First-principles data

HSE06 on r2SCAN geometries gives an O atom (bonded to 2 In and 1 Ga; 2.74 Å from the defect) at interstitial H (charge -1; as H on metal; nearest metals In at 1.8 Å, In at 2.1 Å, Zn at 2.9 Å, In at 3.4 Å and In at 3.5 Å) in low-density a-InGaZnO4 (ρ = 5.53 g/cm³) (remark: such values missed their lab check; a learned potential made the glass; usually not the lowest form at this charge) a C_Q (e²qQ/h) of ¹⁷O of 4.55 MHz.